{"compound": "OH⁻ attack on a Si(GeH₃)₂F-GeH₃ cluster representing SiGe with Si–Ge bond rupture in aqueous medium", "system": "3 extra explicit H2O, [etchant] = 1 M, associative pathway", "method": "r²SCAN-D4/SMD//B3LYP-D4", "remark": "this method missed its lab check; the change with temperature is unreliable; ωB97M-V's barriers for Ge and SiGe are far above those from measured etch rates", "log10 k (Eyring, per bond, k in s⁻¹, 80 °C, 1 M etchant)": 6.8}
{"compound": "indium gallium oxide (amorphous, 2 In per 1 Ga)", "system": "O atom (neighbours Ga at 1.91 Å (which has 4 O), In at 2.11 Å (5 O), In at 2.17 Å (6 O), Ga at 2.19 Å (5 O)), melt-quench model no. 1, without defects", "method": "HSE06 ΔSCF on r²SCAN geometries", "remark": "not checked against measurements; a learned potential made the glass", "ΔBE(O 1s) relative to the O mean in the defect-free film [eV]": 0.21}